Calculated properties

Cs6SCl (C2/m) / phonons alone in r2SCAN, at 300 K (remark: relaxed again to a b axis 7% longer than its try's) / r2SCAN electron mean free path at room temperature, including any spin-orbit correction 17.4 nm / ρ_ph(300 K) from r2SCAN with any SOC correction 34.37 μΩ cm
BeIr2Ti (Fm-3m) / r2SCAN, with independent particles / film extinction coefficient at 365 nm 2.57 / film refractive index at 365 nm 4.38
BeZn2Te3 (Imm2) / HSE06 / magnetic moment per atom 0.0 μB/atom
MgAlAsSe (Pmm2), temperature: 300 / HSE06 / HSE06 lattice thermal conductivity κ_lat in the c direction at room temperature from the phonon Boltzmann equation 15.92 W/(m·K)
VNi7O8 (Fm-3m) / r2SCAN+U / ρ 6.58 g cm⁻³ / E_compound − E_competing phases 69 meV per atom
MoWO6 (R3) / r2SCAN+U / bulk modulus B_0 39 GPa
Pt2ThSe4 (I41/a) / r2SCAN+D4 / ρ 9.70 g cm⁻³ / E_compound − E_competing phases 60 meV per atom
CaLiN (Pna21), element: Li / r2SCAN, harmonic / lowest zone-center optical phonon frequency from r2SCAN (imaginary modes shown as negative) 52 cm^-1 / highest Γ-point phonon frequency without LO-TO splitting (r2SCAN) 586 cm^-1 / lowest r2SCAN phonon frequency at zone-boundary points q = G/2 (negative if imaginary) 33 cm^-1 / largest imaginary phonon frequency (r2SCAN, given as negative, 0 if none) 0 cm^-1 / maximum phonon frequency (r2SCAN) 590 cm^-1 / average phonon frequency ⟨ω⟩ calculated with r2SCAN 327 cm^-1